Computed values

## BeZnSi2N4 [I-4], Mg at an interstitial site (Mg(i))
r2SCAN, against HSE06's band edges results
donor energy level below the bottom of the conduction band: 1.43 eV
deepest defect level measured from the nearest band edge: 1.43 eV

## AlIr5Sc2B2 [P4/mbm]
r²SCAN results
K0: 249 GPa

## Ga2Pt3Ba [P6/mmm]
r2SCAN with the RPA's correction results
average vacancy-set energy with RPA correction: 1.26 eV

## In4CdSb4Se [Cm], (510) surface plane
r2SCAN+rVV10 results
surface energy: 0.52 J m⁻²

## Zn3LaAs3 [Pnma]
HSE06 results
calculated lowest direct bandgap: 0.60 eV

## In4Bi2Se9 [P21/m], (100) surface plane
r2SCAN+rVV10 results
surface energy: 0.41 J m⁻²

## wurtzite-stannite MgCu2SiS4
r2SCAN+rVV10 results
flatness of the equilibrium crystal shape: 1.48
surface area fraction of the dominant form on the equilibrium crystal shape: 32 %
weighted surface energy of the Wulff shape: 0.571 J m⁻²
ΔEf (5 nm particle): -0.753 eV atom⁻¹

## Y2TeSe [R3m]
r²SCAN results
enthalpy of formation: -1.70 eV atom⁻¹

## AgAlTe2 [I-42d]
r²SCAN results
magnetic moment: 0.00 μ_B/atom

## Sn8Be8Ag16OTe32 [Cm], without spin polarization
r2SCAN+rVV10 results
calculated bandgap energy: 0.00 eV

## Au7Ba4SbF32 [P1]
r²SCAN results
r2SCAN electronic dielectric constant: 2.55

## Te4O9 [R-3]
r2SCAN+rVV10 results
enthalpy of formation: -1.10 eV atom⁻¹

## Sn2ZnMgAs4 [I-4], Ir on the Sn site (IrSn)
r2SCAN+rVV10, against HSE06's band edges results
donor energy level below the bottom of the conduction band: 0.54 eV
acceptor ionisation energy (EA − EV): 0.78 eV
deepest defect level measured from the nearest band edge: 0.44 eV
peak emission energy Eem of the defect: 0.39 eV
classical capture barrier: 0.26 eV

## HfNa2Si2O7 [P-1]
G0W0@r2SCAN results
calculated G₀W₀ quasiparticle band gap: 7.92 eV

## Co7Sc4Ge6 [Im-3m]
r²SCAN results
crystal density: 7.18 g cm⁻³
ΔE vs. competing phases: -27 meV atom⁻¹
cohesive energy (E_coh): 4.80 eV atom⁻¹
N(EF): 0.30 per eV per atom

## CrWB [Pnma]
r²SCAN results
volume: 10.7 Å^3/atom

## Zn4Pd13Nd6 [Im-3m]
r²SCAN results
enthalpy of formation: -0.83 eV atom⁻¹

## ZnOsSc2 [P4/mmm]
r2SCAN+rVV10 results
magnetic moment: 0.00 μ_B/atom

## NbWB2 [Amm2], (111) surface
RPBE results
RPBE ΔE_ads(*O): -1.07 eV

## V5Pt [C2/m]
r²SCAN results
G: 82 GPa
modulus of elasticity: 220 GPa

## Bi4CaO9 [Cmc21], (511) surface plane
r²SCAN results
surface energy: 0.85 J m⁻²

## AlMn5 [Cmmm]
r²SCAN results
enthalpy of formation: -0.10 eV atom⁻¹

## TaTi3N [Pm-3m]
r2SCAN+rVV10 results
enthalpy of formation: -0.83 eV atom⁻¹

## ZnIn2SnN4 [I-42m]
r²SCAN results
K0: 144 GPa